{"formula": "Au4PbSb2Tl", "sg": "Pm", "xc": "DFT-PBEsol", "density [g cm⁻³]": 12.32, "DOS at EF [per eV per atom]": 0.23}
{"formula": "Pb5SnY2", "sg": "P4/mmm", "xc": "DFT-r2SCAN", "magnetic moment [Bohr magnetons per atom]": 0.00}
{"formula": "BrNa3S", "sg": "R3c", "xc": "DFT-PBEsol", "formation energy per atom [eV/atom]": -1.21}
{"formula": "Rb2AgBr3", "sg": "Pnma", "xc": "r2SCAN+rVV10", "⟨m*⟩(heavier carrier)/⟨m*⟩(lighter carrier)": 22.16}
{"formula": "hexagonal trisodium antimonide", "xc": "DFT-r2SCAN", "remark": "without LO-TO splitting", "maximum zone-center phonon frequency (no LO-TO splitting) [cm⁻¹]": 203}
{"formula": "Ca3Ir2PtSn3", "sg": "P-62m", "xc": "DFT-r2SCAN", "average volume per atom [Å³ per atom]": 21.6}
{"formula": "CuNaTe", "sg": "P4/nmm", "xc": "r2SCAN, of the electrons alone", "refraction index": 2.737, "birefringence δ": 0.285}
{"formula": "Ga3LuMg4", "sg": "P4/mmm", "xc": "a learned potential, which relaxed it where DFT didn't", "volume after relaxation with a machine-learning potential only [Å³ per atom]": 21.39, "MLIP formation energy of the MLIP-relaxed structure [eV/atom]": -0.190, "energy above hull after MLIP-only relaxation [meV per atom]": 98}
{"formula": "B4OsRu", "sg": "Pmm2", "xc": "DFT-r2SCAN", "density [g cm⁻³]": 10.23, "energy above the convex hull of competing phases [meV per atom]": -8, "atomisation energy per atom [eV/atom]": 6.81, "DOS at EF [per eV per atom]": 0.19}
{"formula": "GeKP", "sg": "P6_3mc", "xc": "r2SCAN+rVV10", "magnetic moment [Bohr magnetons per atom]": 0.00}
{"formula": "titanium nitride fluoride", "sg": "P2_1/c", "xc": "optB86b-vdW", "magnetic moment [Bohr magnetons per atom]": 0.00}
{"formula": "lead scandium antimonate", "sg": "R3", "xc": "DFT-HSE06", "average volume per atom [Å³ per atom]": 13.5}
{"formula": "Ga3HfN4", "sg": "P3m1", "xc": "r2SCAN, from the optical spectrum", "Drude plasma frequency [eV]": 3.32}
{"formula": "pyrite-type CdS2", "xc": "DFT-r2SCAN", "CBM effective mass [m₀]": 0.64}
{"formula": "Ba3NTe", "sg": "P6_3/mmc", "xc": "DFT-PBE", "magnetic moment [Bohr magnetons per atom]": 0.07}
{"formula": "PbBiScSe4", "sg": "P2/m", "xc": "r2SCAN+rVV10", "magnetic moment [Bohr magnetons per atom]": 0.00}
{"formula": "BaTb2ZnO5", "sg": "Pnma", "xc": "DFT-r2SCAN", "remark": "without LO-TO splitting", "maximum zone-center phonon frequency (no LO-TO splitting) [cm⁻¹]": 601}
{"formula": "Bi2SnTe4", "sg": "R-3m", "experimental value": "density 7.49 g/cm³ (trigonal, calculated from lattice parameters)", "xc": "r2SCAN+rVV10", "density [g cm⁻³]": 7.29, "energy above the convex hull of competing phases [meV per atom]": 0, "atomisation energy per atom [eV/atom]": 2.93}
{"formula": "AgAs2Ba2Li", "sg": "P-6m2", "xc": "r2SCAN+rVV10, averaged at 300 K", "avg. mh* [m₀]": 0.28}
{"formula": "CsPZn", "sg": "P4/nmm", "xc": "r2SCAN+rVV10", "formation energy per atom [eV/atom]": -0.52}
{"formula": "GePt2Sr", "sg": "R-3m", "xc": "DFT-r2SCAN", "average volume per atom [Å³ per atom]": 22.0}
{"formula": "chromic anhydride", "sg": "P3_121", "experimental value": "CrO3 (Ama2): optical gap 2.0 eV", "xc": "DFT-HSE06", "calculated direct gap Eg^dir [eV]": 3.34}
{"formula": "BrCs4N9", "sg": "P4/mbm", "xc": "DFT-r2SCAN", "magnetic moment [Bohr magnetons per atom]": 0.00}
{"formula": "CuLa2N4Ta", "sg": "P4/mmm", "xc": "DFT-r2SCAN", "magnetic moment [Bohr magnetons per atom]": 0.00}